Calculated properties

[r2SCAN] Ir3FeY2P4 (P-4m2): density of electronic states at εF = 0.47 per eV per atom
[r2SCAN] Sn4ZnPd3Ca2 (P-4m2): reflectivity at 450 nm = 36 %, reflectivity at 550 nm = 54 %, reflectivity at 633 nm = 65 %, reflectivity at 650 nm = 66 %
[r2SCAN+rVV10] Np2CeNa2S6 (C2/m): NN Ce–S separation = 2.75 Å, NN Np–S separation = 2.76 Å, NN Na–S separation = 2.92 Å
[r2SCAN] SnScY2C (P4/mmm): average interband ε₂ between 800 and 2500 nm = 11